uncovered (111) face of aluminum, Mo atom (in C6MoO5; bonded to 6 C) of reacted Mo(CO)6 (split into C6MoO5 (on Al) and O (on Al)), coverage 0.91 × 10¹⁴ cm⁻² / PBEsol ΔSCF on r2SCAN+rVV10 geometries (remark: its lab check passed, but had no case like this; its calibration, in a metal, may not carry over; other products may be lower; less sure for a transition metal in a compound) / Mo 3d5/2 core-level binding energy relative to EF (calibrated against one experimental peak) 227.95 eV
uncovered (110) face of molybdenum, surface Mo atom (bonded to 10 Mo, and to Ti and I of the adsorbate; level with the adsorbate-free surface's top heavy atom; one of 4 alike) beside reacted TiI4 (split into I3Ti (on Mo) and I (on Mo)), coverage 0.89 × 10¹⁴ cm⁻² / RPBE ΔSCF on r2SCAN+rVV10 geometries (remark: its lab check passed, but had no case like this; other products may be lower) / Mo 3d5/2 core-level binding energy relative to EF (calibrated against one experimental peak) 227.57 eV / XPS chemical shift of Mo 3d5/2 from the substrate component -0.33 eV
hydroxyl-terminated beta-Ga2O3 (010) surface carrying 5.8 OH/nm² at terminal sites and 5.8 OH/nm² at bridging sites, Mo atom (in F6Mo; bonded to 6 F, and to O of the surface) of reacted MoF6 (split into F5MoO (with O from the slab, on Ga) and F (on Ga)), coverage 0.73 × 10¹⁴ cm⁻² / PBEsol ΔSCF on r2SCAN+rVV10 geometries (remark: its lab check passed, but had no case like this; its calibration, in a metal, may not carry over; other products may be lower; less sure, as electrons probably drifted into a level that the hole pulls down; functionals disagree widely; less sure for a transition metal in a compound) / Mo 3d5/2 binding energy (referenced to the vacuum level of the adsorbate-free surface, calibrated to one measured line) 238.71 eV
sandwich of non-crystalline Al2O3 between molybdenum (110) slabs enriched in oxygen by 6.2 atoms per nm², Mo atom (bonded to 1 O at 2.10 Å, 1 C at 2.28 Å and 8 Mo at 2.61 to 3.26 Å; bonded to the added C; in the electrode's outer plane) at C on O's site (0.9 Å outside the electrode's outer plane) in a stack / r2SCAN ΔSCF (remark: atoms' shifts narrowly missed their lab check; one small model of the interface; the stack has a lower, rebuilt form; includes a wider rearrangement of the stack; atoms move off their sites) / Fermi-level-referenced Mo 3d5/2 binding energy (calibrated with one measured line) 228.10 eV / Mo 3d binding energy shift with respect to the average peak position within the electrode without the defect 0.04 eV
α-cristobalite SiO2(101) with 4.9 single silanols per nm², Mo atom (in Cl3HMoO2; bonded to 2 O and 3 Cl, and to O of the surface) of the adsorbed product of the step O-MoCl4* + H2O2 → O-MoCl3(OOH)* + HCl (earlier: MoCl5 binds at O-H and loses Cl as HCl), coverage 0.61 per nm² / r2SCAN ΔSCF on r2SCAN+rVV10 geometries (remark: its lab check passed, but had no case like this; its calibration, in a metal, may not carry over; the product may have lower forms; about the mean of a spin-split line; functionals disagree widely; less sure for a transition metal in a compound) / Mo 3d5/2 binding energy (referenced to the vacuum level of the adsorbate-free surface, calibrated to one measured line) 238.28 eV
bare Ni(111), Mo atom (in Cl4Mo; bonded to 4 Cl, and to 3 Ni of the surface) of the adsorbed product of the step MoCl5 → MoCl4* + Cl*, coverage 1.20 per nm² / RPBE ΔSCF on r2SCAN+rVV10 geometries (remark: its lab check passed, but had no case like this; its calibration, in a metal, may not carry over; the product may have lower forms; about the mean of a spin-split line; less sure for a transition metal in a compound) / Mo 3d5/2 core-level binding energy relative to EF (calibrated against one experimental peak) 227.99 eV